Q: What does r2SCAN give for Na3H2I (Immm)?
A: The closest Na–H contact distance is 2.31 Å and the closest Na–I contact distance is 3.19 Å.

Task: estimate the r2SCAN+U result for InFeSr2O5 (Cmc2_1).
Answer: hole effective mass along the c axis 2.4 m₀, hole effective mass along the a axis 8.8 m₀ and b-axis hole effective mass 21 m₀